First-principles data

PbSnSTe in P2_1/m, No. 11, (010) slab, 4.3 Å thin film by r2SCAN → surface energy 0.2 J/m2
Bi2Ti2O7 in C2/m, No. 12 by PBEsol → transverse speed of sound in a polycrystal 1.890 km/s, elastic Debye temperature 257.0 K
Ti5Ru4Rh in P4/mmm, No. 123, (101) slab, 12.0 Å thin film by r2SCAN → density of states within about 0.2 eV of the Fermi level 0.656 states/eV per atom
RhCo2 in P4/nmm, No. 129, (100) slab, 10.3 Å thin film by optPBE-vdW → work function 4.7 eV
Ca2IrAgC in P4/mmm, neutral C vacancy, 30-atom cell, from the pure elements by r²SCAN+SOC (remark: doubtful: it includes the strain energy of another functional's geometry) → formation energy 1.2 eV
TaRu2In in P4/mmm, No. 123, (110) slab, 6.7 Å thin film by HSE06 → calculated band gap 0.0 eV
RbK3Cd2Sn2 in Pm, No. 6, neutral Cd on the K site (site 2 of 3), cell size N_atoms = 32 by r2SCAN → calculated gap between filled and empty levels 0.000 eV
Pd4Ni5 in I4/mmm, No. 139 by EAM (force field) → volume 13 Å³/atom
Ag2AlGaS2Te2 in C2, No. 5 by AM05 → energy of mixing from AgGaSTe and AgAlSTe in the I212121 structure 0.869 meV/atom
GeSiO4 in P-421m, (001) surface, 16.8 Å film by PBEsol → surface energy 2.6 J/m2
Sr2Mg6Sn3 in P31m, No. 157, neutral Mg on the Sn site, cell size N_atoms = 33 by r2SCAN → density of states within about 0.4 eV of the Fermi level 0.341 states/eV per atom
BaCe2ZnS5 in I4/mcm, No. 140, S-site P (4-fold site), 1 in every 20 substituted by PBEsol+SOC (remark: doubtful: the moment doesn't fit the electron count, so bands are partly filled on this k-mesh) → net spin moment of the cell 6.636 μB, largest spin moment on one atom 0.829 μB, largest orbital moment on one atom, in size 0.753 μB
BaZnTe2O7 in Ama2, No. 40, Te-site Sb (6-fold site), 1 in every 8 substituted by HSE06 (remark: doubtful: the moment doesn't fit the electron count, so bands are partly filled on this k-mesh) → calculated widest gap near the Fermi level 3.361 eV, calculated gap between filled and empty levels 0.000 eV, net spin moment of the cell 0.500 μB, largest spin moment on one atom 0.075 μB
SrPdAgAs2 in P4/nmm, No. 129, (100) slab, 4.4 Å thin film by HSE06 → work function 3.8 eV
CSi7 in P-4m2, No. 115, Si-site P (site 2 of 4), 1 in every 28 substituted by r2SCAN → density of states within about 0.4 eV of the Fermi level 0.077 states/eV per atom
blue gold (AuIn2), Au-site vanadium, 1 in every 8 substituted by HSE06 → density of states within about 0.4 eV of the Fermi level 0.331 states/eV per atom, spin polarisation near the Fermi level 9.67 %, net spin moment of the cell 3.604 μB, largest spin moment on one atom 3.081 μB
Sn2Ge3Se2Te3 in R3m, No. 160 by MACE-MPA-0 (machine-learned potential) → bulk modulus 26 GPa
ordered Ga0.6Al0.4P in C2, No. 5, (100) slab, 8.6 Å thin film by LDA → calculated band gap 1.2 eV
HfZrTi4N6 in Cm, No. 8 by MACE-MPA-0 (machine-learned potential) → volume 10 Å³/atom
Ba2Mg2BiSbH2 in P2_1/m, No. 11 by PBEsol → bulk modulus 34 GPa
BaAg2BiAs in P4/nmm, No. 129, (100) slab, 9.4 Å thin film by TM → density of states within about 0.2 eV of the Fermi level 0.379 states/eV per atom
TiS2 in C2/m, No. 12, freestanding sheet, 3-layer by r²SCAN-L → electron affinity 5.8 eV
LiCuAg2Cl4 in I-42m, No. 121 by PBEsol → reflectance at 589 nm 12.28 %, refractive index at 589 nm 2.064, extinction coefficient at 589 nm 0.153, refractive index at 193 nm 2.230, extinction coefficient at 193 nm 0.694
HfZr2N in R-3m, No. 166, (11-20) slab, 9.6 Å thin film by HSE06 (remark: doubtful: it includes the strain energy of another functional's geometry) → surface energy 2.0 J/m2